Calculated properties

[r2SCAN+rVV10//rev-vdW-DF2] reaction MoCp(CO)2(NO)(g) + 4 H2O(g) → Mo(s) + 7 CO(g) + 13/2 H2(g) + 1/2 N2(g) (remark: this method missed its lab check, putting depositions too far uphill): reaction energy without zero-point or thermal corrections = 9.05 eV, ΔG at 200 °C with each gas at 1 bar = 1.62 eV, ΔG at 300 °C with each gas at 1 bar = 0.40 eV, ΔG at 400 °C with each gas at 1 bar = -0.83 eV
[r2SCAN+rVV10//rev-vdW-DF2] the reaction SiIN(CH3)2* → N(CH3)2* + SiI* on Si-terminated tetragonal WSi2(112) (remark: not checked against measurements): surface reaction energy ΔE, each adsorbate in its own cell = -0.06 eV
[HSE06 hybrid DFT] adatom of Ge on free-standing puckered monolayer GeS (remark: an unsure charge correction; such values missed their lab check): charge-state transition level (0/-1) referenced to the VBM = 2.24 eV, charge-state transition level (0/-1) under the CBM = 0.22 eV, ε(0/-1) − E_vac = -3.35 eV, charge-state transition level (-1/-2) referenced to the VBM = 2.51 eV, charge-state transition level (-1/-2) under the CBM = -0.05 eV, ε(-1/-2) − E_vac = -3.08 eV
[transition-state theory on rev-vdW-DF2//r2SCAN+rVV10] bare W(110) surface, reaction MoCl5 → MoCl4* + Cl* at a full inhibitor layer of trimethoxy(phenyl)silane (bound by SiPh(OMe)3 → SiC9H13O3* + ½ H2; 1.3 per nm²), less one molecule per cell,, A = 1.48 nm², P = 10 Pa (remark: not checked against measurements; an unconfirmed saddle; other bonds change too; the product can fall back, so it assumes a further step that takes 1 s; with estimated vibrations): log10 of the net rate per site in s⁻¹ at 250 °C, ignoring competing reactions = -0.2, log10 of the net rate per site in s⁻¹ at 400 °C, ignoring competing reactions = 0.1, log10 of the net rate per site in s⁻¹ at 550 °C, ignoring competing reactions = 0.2
[PBE0-D3(BJ)] gas-phase reaction TiI4 + NH3 → TiI3(NH2) + HI (remark: not checked against measurements): ΔH(298 K) of reaction = 59.3 kJ mol⁻¹, molar reaction entropy Δ_rS_m at 298 K and 1 bar = 37 J/(mol K)
[transition-state theory on HSE06-D3(BJ)//r2SCAN+rVV10] amorphous SiO2 with 4.1 OH per 100 Å² of surface, reaction [C2H3O2]* + HfCpCl3 → Cl* + [C2H3O2]Hf(C5H5)Cl2 (HfCpCl3 = trichloro(cyclopentadienyl)hafnium) at a full inhibitor layer of acetic acid (bound by AcOH + OH* → C2H3O2* + H2O; 3.4 per nm²), A = 1.45 nm², P = 10 Pa (remark: not checked against measurements; one patch of a glass that a learned potential made; the slab has a lower form; with estimated vibrations): Arrhenius activation energy for desorption of the gaseous product at 250 °C = 1.10 eV, lg(k_des/s⁻¹) for gaseous product desorption, T = 250 °C = 9.3
[r2SCAN meta-GGA] GaAs (gallium monoarsenide), W_Ga defect, +1 charge state with 2 unpaired e⁻: direction-independent on-site spring constant k of tungsten = 17.2 eV/Å²
[DD-PBE0] oxygen interstitial (O_i) in a-In-Ga-Zn-O with In:Ga:Zn = 1:1:2, at a site where it rests at charge 0 as a peroxide ion, with O bonded to Ga at 2.14 Å, Zn at 2.16 Å, In at 2.22 Å, and O bonded to Ga at 1.91 Å, Zn at 2.10 Å, Zn at 2.11 Å, Fermi level at the conduction band minimum, against ½O2 (remark: a learned potential made the glass; not checked against measurements, and a related check on crystals missed; one site in one model): ΔE_f (charge 0) = 1.21 eV, ΔE_f (charge -2) = -1.38 eV